Simulation summary

1. Pm-3m ZrRu(100) on I41md NbP(001): r2SCAN+rVV10 (remark: the work of separation and contact potential missed their lab checks) work per unit area to separate the interface into two free surfaces 4.08 J/m², contact potential difference V<sub>CPD</sub> -0.51 eV
2. TaN(10-10) (P-62m) with a cubic FeCo(110) overlayer: r2SCAN+rVV10 work per unit area to separate the interface into two free surfaces 3.72 J/m², minimum interfacial distance 2.06 Å, contact potential difference V<sub>CPD</sub> 0.37 eV
3. orthorhombic Ba<sub>2</sub>ZnBi<sub>2</sub>(010) with a TiSi<sub>2</sub>(010) (Cmcm) overlayer: r2SCAN+rVV10 (remark: this method failed a lab check: work of separation) work per unit area to separate the interface into two free surfaces 0.84 J/m²
4. I41md NbP(001) on I4/m Ta4N5(001): r2SCAN+rVV10 (remark: the work of separation and contact potential missed their lab checks) work per unit area to separate the interface into two free surfaces 1.72 J/m², contact potential difference V<sub>CPD</sub> 1.76 eV
5. orthorhombic SrV<sub>2</sub>O<sub>6</sub>(001) with a SiO<sub>2</sub>(100) (I-42d) overlayer: r2SCAN+rVV10 work per unit area to separate the interface into two free surfaces 0.91 J/m², interfacial dipole 0.63 eV
6. cubic GaAs(100) with a tetragonal MgSiAs<sub>2</sub>(001) overlayer, lattice match 2: r2SCAN+rVV10 reversible work per unit area to separate the interface into two free surfaces 2.11 J/m², interfacial dipole -0.16 eV
7. Pbca HfO2(001) on I-42d SiO2(110): r2SCAN+rVV10 work per unit area to separate the interface into two free surfaces 1.52 J/m², interfacial dipole 0.31 eV
8. tetragonal NbAs(001) with a rhombohedral Ti<sub>2</sub>O<sub>3</sub>(11-20) overlayer: r2SCAN+rVV10 (remark: the work of separation and contact potential missed their lab checks) work per unit area to separate the interface into two free surfaces 1.06 J/m², contact potential difference V<sub>CPD</sub> -0.75 eV
9. SiO<sub>2</sub>(101) (P4<sub>3</sub>2<sub>1</sub>2) with a hexagonal Ho(10-10) overlayer: r2SCAN+rVV10 (remark: this method failed a lab check: work of separation) work per unit area to separate the interface into two free surfaces 2.57 J/m²
10. hexagonal WS<sub>2</sub>(0001) with a hexagonal GaN(0001)A overlayer: r2SCAN+rVV10 work per unit area to separate the interface into two free surfaces 0.66 J/m², minimum interfacial distance 2.65 Å, interfacial dipole -0.22 eV
11. cubic SiC<sub>2</sub>N<sub>4</sub>(111) with a monoclinic CuNbO<sub>3</sub>(021) overlayer: r2SCAN+rVV10 work per unit area to separate the interface into two free surfaces 0.82 J/m²
12. hexagonal Nb<sub>4</sub>AlC<sub>3</sub>(0001) with a hexagonal CuS(0001) overlayer: r2SCAN+rVV10 work per unit area to separate the interface into two free surfaces 3.07 J/m², minimum interfacial distance 2.49 Å, contact potential difference V<sub>CPD</sub> 0.43 eV
13. P63/mmc MoTe2(0001) on P63mc AlN(0001)A: r2SCAN+rVV10 work per unit area to separate the interface into two free surfaces 0.65 J/m², minimum interfacial distance 2.04 Å, interfacial dipole -0.17 eV
14. trigonal CaMg<sub>2</sub>Sb<sub>2</sub>(0001) with a monoclinic BiSe<sub>2</sub>(10-1) overlayer: r2SCAN+rVV10 work per unit area to separate the interface into two free surfaces 0.63 J/m²
15. W(110) on YAlO3(010) (orthorhombic perovskite structure): r2SCAN+rVV10 (remark: this method failed a lab check: a work of adhesion's change between two substrates) reversible work per unit area to separate the interface into two free surfaces 1.50 J/m², adhesion energy W<sub>ad</sub> (capped at twice the metal's surface energy) 1.50 J/m², contact angle (CA) 128 °
16. rhombohedral Al<sub>6</sub>Ge<sub>5</sub>(10-11) with a hexagonal SrAg<sub>5</sub>(0001) overlayer: r2SCAN+rVV10 (remark: this method failed a lab check: work of separation) work per unit area to separate the interface into two free surfaces 1.58 J/m²
17. tetragonal NbAs(001) with a cubic La(100) overlayer: r2SCAN+rVV10 (remark: the work of separation and contact potential missed their lab checks) work per unit area to separate the interface into two free surfaces 2.12 J/m², contact potential difference V<sub>CPD</sub> -1.56 eV
18. P213 PdGa(111) on I41/amd Sn(101): r2SCAN+rVV10 work per unit area to separate the interface into two free surfaces 2.01 J/m², minimum interfacial distance 2.63 Å, contact potential difference V<sub>CPD</sub> 0.68 eV
19. trigonal GaPO<sub>4</sub>(0001) with a cubic CdTe(111)B overlayer: r2SCAN+rVV10 work per unit area to separate the interface into two free surfaces 1.10 J/m², interfacial dipole 0.72 eV
20. tetragonal Y<sub>2</sub>Ge<sub>2</sub>O<sub>7</sub>(001) with a trirutile ZnSb<sub>2</sub>O<sub>6</sub>(100) overlayer: r2SCAN+rVV10 work per unit area to separate the interface into two free surfaces 1.72 J/m², interfacial dipole 0.12 eV
21. SiC(110) (F-43m) with a trigonal SiO<sub>2</sub>(10-10) overlayer: r2SCAN+rVV10 work per unit area to separate the interface into two free surfaces 2.60 J/m²
22. Pt<sub>3</sub>Sn(111) on SiO<sub>2</sub>(001) (α-cristobalite structure): r2SCAN+rVV10 (remark: this method failed a lab check: a work of adhesion's change between two substrates) reversible work per unit area to separate the interface into two free surfaces 0.41 J/m², adhesion energy W<sub>ad</sub> (capped at twice the metal's surface energy) 0.41 J/m², contact angle (CA) 139 °
23. hexagonal VB<sub>2</sub>(10-12) with a tetragonal TaP(001) overlayer: r2SCAN+rVV10 (remark: the work of separation and contact potential missed their lab checks) work per unit area to separate the interface into two free surfaces 2.85 J/m²
24. cubic PbSe(100) with an orthorhombic IrSi(101) overlayer: r2SCAN+rVV10 (remark: this method failed a lab check: work of separation) work per unit area to separate the interface into two free surfaces 1.06 J/m²